First-principles data

AgCuIn6 in C2/m, No. 12, (110) slab, 11.7 Å film | r2SCAN | density of states within about 0.2 eV of the Fermi level: 0.390 states/eV per atom